Computed values

Compound, Symmetry, System, Functional, Remark, Result
amorphous 5:1:6 indium-gallium-zinc oxide, -, "interstitial H (charge 0; as H on metal; nearest metals Zn at 1.7 Å, Zn at 2.0 Å, Zn at 2.5 Å, In at 2.6 Å and Zn at 3.0 Å)", HSE06 hybrid DFT, not checked against measurements; a learned potential made the glass; the structure isn't a minimum in HSE06, "E(q) − ½[E(q−1) + E(q+1)], positive when this form is never stable, hydride only at -1 2.30 eV"
SiH3SiH2 on silicon-terminated tetragonal MoSi2(112) with a pre-existing C6H6 coverage of 1.8 per nm², -, periodic surface cell of 1.65 square nanometres, rev-vdW-DF2, -, shortest silicon-silicon bond from adsorbate to surface 2.37 Å; longest silicon-hydrogen bond length in the adsorbate 1.51 Å; intra-adsorbate Si–Si bond length 2.36 Å
a-In-Zn-O (cation ratio In:Zn = 1:5), -, "Zn atom (with a share of the trapped electrons; neighbours O at 2.01, 2.01 and 2.04 Å; nearest metal Zn at 2.60 Å; 1.99 Å from the defect) at an O vacancy (charge 0; the missing O was bonded to 1 In and 3 Zn; nearest metals Zn at 1.7 Å, Zn at 1.9 Å, Zn at 2.0 Å, In at 2.6 Å and Zn at 3.1 Å)", r2SCAN meta-GGA, a learned potential made the glass; it may ionize in a larger cell, s-electron gain inside the atomic sphere vs. the same atom with no defect 0.07
HCOOH* → HCO* + OH* step on acac-precovered Rh(111) (1.9 acac nm⁻²), -, "1.57 nm² cell, acac: acetylacetonate", optB88-vdW//rev-vdW-DF2, the same calculation in rev-vdW-DF2 missed its lab check on clean surfaces' barriers; the clean surface's value is doubtful; the clean surface's cell may differ in width, ΔETS relative to the clean surface (gas-phase reference for both) -0.25 eV
solution-phase oxidation of the Ge-Ge linkage of GeH(GeH3)2-GeH3 (a molecular cluster representing germanium) by H2O2 together with HCl in water, -, "one-step oxidation mechanism, with 3 additional explicit waters, etchant as a preformed complex at 1 M", r²SCAN-D4/SMD//B3LYP-D4, this method missed its lab check; ωB97M-V's barriers for Ge and SiGe are far above those from measured etch rates, "overall free-energy barrier ΔG‡ (25 °C, largest climb from the reactants or any earlier minimum) 95.7 kJ mol⁻¹; log10 k (Eyring, per bond, k in s⁻¹, 25 °C, 1 M preassociated etchant) -4.0"
"rearranged amorphous SiO2 with free OH, then modified by adding 5.5 HF per nm²", -, "recoil ejection of OSiF2(OH) from the surface, recoil group: whole OSiF2(OH), direction: outward normal, surface attachment: 1 O-Si bond, depth of group's O below highest atom: 2.54 Å, cell: 1.45 nm², temperature: 0 K", PBEsol on r²SCAN geometries, not checked against measurements; a learned potential made the glass, "unrelaxed binding energy of OSiF2(OH) (cost of removal as a neutral unit, all atoms fixed) 7.78 eV"
"hydroxylated α-Al2O3(0001) (5.1 terminal OH/nm², 5.1 bridging OH/nm²)", -, "Hf atom (in C9H24HfN3; bonded to 3 N, and to O of the surface) of the adsorbed product of the step O-H* + Hf(NEtMe)4 → O-Hf(NEtMe)3* + HNEtMe, θ = 0.73 nm⁻²", r²SCAN ΔSCF on r²SCAN+rVV10 geometries, not checked against measurements; the product may have lower forms; less sure for a transition metal in a compound, ΔBE(Hf 4f7/2) vs. Hf bonded to 4 N in Hf(NEtMe)4(g) -0.20 eV; ΔBE_initial(Hf 4f7/2) vs. Hf bonded to 4 N in gaseous Hf(NEtMe)4 0.24 eV; final-state term of the Hf 4f7/2 CLS (total minus initial-state part) relative to Hf bonded to 4 N in gaseous TEMAH -0.44 eV
CH3CCH3* dissociating to CH3CCH2* + H* on Al/Cu-terminated η2-CuAl(001) (b < c < a), -, -, r²SCAN+rVV10//rev-vdW-DF2, not checked against measurements, "surface reaction energy ΔE, each adsorbate in its own cell 0.13 eV"
Ge, -, "iridium on a lattice site (Ir_Ge), charge-neutral paramagnetic centers with 1 unpaired electron, N_def = 1×10^20 cm^-3", HSE06 (partly with r²SCAN force constants) + T-matrix and Boltzmann transport, "the same calculation in r2SCAN missed its lab check; leaves out scattering by the defect's spin or reorientation; from a small supercell, whose images affect the defect strongly", defect contribution to the mean phonon scattering rate at 0.5 THz 0.22 ns⁻¹; defect contribution to the mean phonon scattering rate at 1 THz 6.9 ns⁻¹; defect contribution to the mean phonon scattering rate at 1.5 THz 200 ns⁻¹; defect contribution to the mean phonon scattering rate at 2 THz 100 ns⁻¹; defect contribution to the mean phonon scattering rate at 3 THz 65 ns⁻¹; defect contribution to the mean phonon scattering rate at 4 THz 23 ns⁻¹
cubic W, "Pm-3n, #223", "iron diffusion via vacancies, replacing tungsten, with a tungsten-site vacancy as its partner", PBEsol on r²SCAN geometries, not checked against measurements, "migration barrier in all three dimensions 2.83 eV; peak energy of the highest impurity–vacancy exchange step, measured from the most strongly bound impurity–vacancy pair 2.48 eV; solute–vacancy binding energy (positive = attractive) 0.02 eV"
tetragonal CuAl2, "I4/mcm, #140", "lanthanum diffusion via vacancies, Al sublattice, paired with V_Al, rich limits at the elemental references or the onset of spontaneous vacancy formation, other compounds not considered", r2SCAN meta-GGA, this method missed its lab check; an upper bound; diffusion in real samples may be far faster, "Ea for diffusion, equilibrium cv, Cu-rich 1.69 eV; Ea for diffusion, equilibrium cv, Al-rich 1.93 eV"
adsorbate-free monoclinic ZrO2(001) surface, -, "ordered monolayer of the thiol C4H10S (R-SH → RS* + H*, R = butyl, H* on a surface anion), packing density 3.73 molecules/nm², 1 per supercell", BEEF-vdW on rev-vdW-DF2 geometries, this kind of calculation missed its lab check; such changes were mostly too negative; the surface may rebuild to a lower form, coating-induced vacuum level shift without band bending -0.37 eV
acid hydrolysis of the Si–O bond in the SiO2 cluster model Si(OH)F2-OSiH3 by aqueous H3O⁺, -, "1 extra explicit H2O, etchant concentration 1 mol/L, stepwise via adduct", PBE0-D3(BJ)/SMD//B3LYP-D4, this method missed its lab check; with so few waters the barrier may be far off, "overall free-energy barrier ΔG‡ (25 °C, largest climb from the reactants or any earlier minimum) 106.3 kJ mol⁻¹; common logarithm of the transition-state theory (TST) rate per bond per second in 1 molar etchant at 25 °C -5.8"
reconstructed clean C54-TiSi2(001) after adsorption of 3.8 S per nm², -, "reaction H2S(g) → S(surface) + H2(g), in-plane supercell area: 1.57 nm2", rev-vdW-DF2//r²SCAN+rVV10, "not checked against measurements; a rebuilt layer, which a real surface needn't reach", mean energy change of the reaction on going from zero to this coverage -1.98 eV
C-type Y2O3, -, "fluorine–fluorine defect pair (F_O–F_O), charge -1, spin 1/2, about C1 symmetry, nucleus: F with 4 Y at 2.34 to 2.49 Å and 1 F at 2.49 Å, part of the defect, 2.34 Å from the atom with the most spin", HSE06 hybrid DFT, -, spin density integrated over the atom's Voronoi cell 0.002 electrons; p-orbital spin population in the atom's PAW sphere 0.001 electrons
hexagonal Ti2AlC, "P6_3/mmc, #194", "bound Cl–vacancy pair, with the vacancy on the Al site,, 6 Ti and 6 Al around the Cl atom, energy to form the vacancy counted, Cl2 gas as the Cl source, removed Al placed in a pure Al reservoir", PBEsol on rescaled r²SCAN geometries, not checked against measurements, energy of solution ΔE_sol (ZPE not included) 0.01 eV; energy of solution corrected for zero-point vibrations using r2SCAN frequencies 0.03 eV
a Si dangling bond (backed by two Si and one O) near the interface of Al2O3 on Si(001), -, "0.6 Å into the Si from interface 1, the upper (001) face of Si against Al2O3, total charge 0, reaction: among the atoms of Si-H + HCl, a step that breaks Si-H and O-H and forms Si-Cl, Al-O and H-H", HSE06 + transition-state theory with a kT/h prefactor, one path at one site in one model; a more direct path may be much lower; not checked against measurements, log10 of the ZPE-corrected forward rate constant in s⁻¹ at 125 °C -1.0; log10 of the ZPE-corrected forward rate constant in s⁻¹ at 400 °C 4.9
the reaction CoH(PF3)4* → Co(PF3)4* + H* on Co/Si-terminated CoSi(100) precovered with 6.4 Cl per nm², -, 1.56 nm² cell, harmonic transition-state theory on RPBE//rev-vdW-DF2, "may be too fast, as any rise to the separated fragments isn't counted; the reactant is unbound in this method, so this means little", "200 °C forward rate constant, log10(k/s⁻¹) -11.3; 300 °C forward rate constant, log10(k/s⁻¹) -7.4; 400 °C forward rate constant, log10(k/s⁻¹) -4.6"
metathesis reaction InH2(CH3) + SiH4 → InH3 + SiH3CH3 in the gas phase, -, -, transition-state theory with Eckart tunneling on PBE0-D3(BJ)//ωB97X-D3(BJ), not checked against measurements, base-10 logarithm of the limiting high-pressure rate constant k∞ in cm³ molecule⁻¹ s⁻¹ at 100 °C -30.1; base-10 logarithm of the limiting high-pressure rate constant k∞ in cm³ molecule⁻¹ s⁻¹ at 200 °C -26.5; base-10 logarithm of the limiting high-pressure rate constant k∞ in cm³ molecule⁻¹ s⁻¹ at 300 °C -24.2; base-10 logarithm of the limiting high-pressure rate constant k∞ in cm³ molecule⁻¹ s⁻¹ at 400 °C -22.5
(0001)-oriented wurtzite Al0.67Sc0.33N between shorted (111)-oriented platinum electrodes, -, "8 cation planes thick, ordered alloy (minority cations in zigzag chains), epitaxially strained fcc Pt, ideally abrupt interfaces, single polar domain, Hf replacing 100% of the film's outermost cations at the top interface, P down, away from the top interface", PBEsol on r²SCAN+rVV10 geometries, not checked against measurements, electric field in the film perpendicular to the interfaces (positive in the polarisation direction) -2.9 MV/cm
Pbca-Hf0.5Zr0.5O2 (antipolar orthorhombic polymorph), -, "in-plane cell vectors of the polar phase's (101) plane scaled by +1% biaxial strain, own orientation of lowest energy, one special quasi-random Hf16Zr16O64 cell", DFT-LDA, not checked against measurements, energy relative to the polar orthorhombic Pca2_1 film -12.4 meV per formula unit
cubic BN, "F-43m, #216", "carbon–magnesium defect pair (C_B–Mg_B), charge -1, spin 1/2, about C1 symmetry, nucleus: B with 4 N at 1.56 to 1.57 Å, 2.35 Å from the atom with the most spin", DD-PBE0 on HSE06 geometries, this charge is never the stable one, isotropic ¹¹B hyperfine coupling constant 17.5 MHz; axial part b of the boron-11 hyperfine tensor (where A∥ = a + 2b) 1.17 MHz; ¹¹B nuclear quadrupole coupling eQV_zz/h -0.18 MHz; spin density integrated over the atom's Voronoi cell 0.018 electrons
HfSSe (S-Hf-Se from the bottom) on HfS2 bilayer as its top layer slides from the AbC AbC into the AbC BcA stacking, -, "site order bottom to top, uppercase = anion, coherently strained layers", optB86b-vdW, not checked against measurements; sensitive to the choice of valence shells, "binding energy between the layers in AbC AbC stacking 21.82 meV/Å^2; energy barrier for sliding out of AbC AbC stacking 28.24 meV per unit cell; areal energy barrier to sliding, leaving the AbC AbC stacking configuration 2.461 meV/Å^2; Eb for sliding from AbC BcA stacking 3.13 meV per unit cell; maximum lateral shear stress between the layers, starting from AbC AbC stacking 463 MPa"
gas-phase protolysis Co(Me-amd)2 + N2H4 → Co(Me-amd)(NH2NH) + HMe-amd, -, "HMe-amd: N,N'-dimethylacetamidine, Me-amd: N,N'-dimethylacetamidinate", ωB97M-V//ωB97X-D3(BJ), this method missed its lab check on transition metals' reaction enthalpies; a ground state's spin is unsure, ΔH of reaction at 298 K 76.1 kJ mol⁻¹; molar Gibbs energy change on reaction at 100 °C and a pressure of 1 bar 62.0 kJ mol⁻¹; molar Gibbs energy change on reaction at 200 °C and a pressure of 1 bar 57.3 kJ mol⁻¹; molar Gibbs energy change on reaction at 300 °C and a pressure of 1 bar 52.5 kJ mol⁻¹; molar Gibbs energy change on reaction at 400 °C and a pressure of 1 bar 47.4 kJ mol⁻¹
layered hexagonal (held flat) Zn0.67Mg0.33O with Hf on 4.17% of the cation sites and compensating vacancies on 4.17% of the cation sites, -, "stress-free, one quasi-random Zn28Mg16Hf2O48 cell", HSE06 on r²SCAN+rVV10 geometries, not checked against measurements, "valence band edge relative to the wurtzite VBM, with levels aligned at the anions 0.08 eV; conduction-band offset relative to the wurtzite phase, aligned at the anions 0.07 eV"
amorphous HfO2 surface with F at an areal density of 6.7 atoms/nm², -, "surface Hf atom (bonded to 3 O and 3 F, and to N of the adsorbate; 2.6 Å below the adsorbate-free surface's top heavy atom) beside intact adsorbed HfCp(NMe2)3, θ = 0.84 nm⁻²", HSE06 ΔSCF on r²SCAN+rVV10 geometries, "its lab check passed, but had no case like this; one small patch, and a learned potential made the glass; the surface is metastable, as it has a lower form; less sure for a transition metal in a compound", ΔEB(Hf 4f7/2) relative to the substrate line 0.71 eV
AlN, -, "scandium–titanium defect pair (Sc_Al–Ti_Al), charge 0, spin 1/2, about Cs symmetry, nucleus: Ti with 4 N at 1.96 to 2.04 Å, part of the defect and with the most spin", DD-PBE0 on HSE06 geometries, "transition-metal guests' couplings missed their lab check; much of the isotropic part may be the PAW potential's error; the orbital term is left out, and may be large", ⁴⁷Ti isotropic hyperfine coupling constant 34.5 MHz
gaseous NbF4(NMe3), -, name: tetrafluoro(trimethylamine)niobium, ωB97M-V//ωB97X-D3(BJ), not checked against measurements, adiabatic ionization potential 6.94 eV
N2H4* → NH2NH* + H* on Mo(110) precovered with 12.5 CO/nm², -, periodic surface cell of 1.12 square nanometres, harmonic transition-state theory on r²SCAN+rVV10//rev-vdW-DF2, the same calculation in rev-vdW-DF2 missed its lab check on clean surfaces' barriers, "200 °C forward rate constant, log10(k/s⁻¹) 0.5; 300 °C forward rate constant, log10(k/s⁻¹) 2.7; 400 °C forward rate constant, log10(k/s⁻¹) 4.3; log10 kb (s⁻¹ per site, unit coverages) at 300 °C -6.2"
the reaction AlH3(N(CH3)3)* → AlH3* + N(CH3)3* on Al-terminated Al3Ti(110) precovered with 3.6 CH3CH(CH3)O per nm², -, 1.4 nm² cell, harmonic transition-state theory on rev-vdW-DF2, "this method missed its lab check on clean surfaces' barriers; the layer rearranges into a higher form than its reference, and a lower one may exist; the barrier may be far too high, as the top wasn't joined to the reactant; no saddle, as the path falls straight to the products; may be too fast, as any rise to the separated fragments isn't counted", "200 °C forward rate constant, log10(k/s⁻¹) 6.2; 300 °C forward rate constant, log10(k/s⁻¹) 7.4; 400 °C forward rate constant, log10(k/s⁻¹) 8.3; log10(reaction probability per collision from the gas) at 300 °C, site blocking by the layer ignored -4.8"
an O vacancy with added N near the interface of monoclinic HfO2(001) on amorphous SiO2, -, 5.9 Å into the monoclinic HfO2 from interface 1, HSE06 hybrid DFT, one site in one model, "net spin moment, q = +1 0.00 μ_B; shortest bond length of the N atom, to O, charge state +1 1.487 Å; IAO atomic charge of N for the defect in charge state +1 -0.56 e"
HfZrO4, Pc, "Sr on Hf's site next to Y on Zr's site, polar orthorhombic phase, Hf and Zr in alternate (001) planes, charge -1, atom: O with 1 O at 1.49 Å, 1 Hf at 2.08 Å, 1 Y at 2.24 Å and 1 Sr at 2.64 Å, 2.2 Å from the defect", r2SCAN meta-GGA, -, ground-state Bader charge of O -0.75 e; O Bader charge variation ΔQ with respect to the perfect lattice 0.57 e